Formula & System & Method & Remark & Shift of the onset of the O K-edge absorption (relative to the same atom without the defect) [eV] & Shift of the centroid of the O K-edge absorption (relative to the same atom without the defect) [eV] \\
\hline
a-InGaZnO$_4$ (cooling rate 3 K/ps) & O atom (neighbours Ga at 1.88 Å (which has 4 O), Ga at 1.89 Å (3 O), Ga at 1.92 Å (4 O); 3.01 Å from the defect) at an O vacancy (charge 0; the missing O was bonded to 1 In and 2 Ga; nearest metals Ga at 1.7 Å, In at 1.9 Å, Ga at 2.4 Å, In at 3.3 Å and Ga at 3.4 Å) & LAK with a full core hole on r²SCAN geometries & such values missed their lab check; a learned potential made the glass & -0.27 & 0.37 \\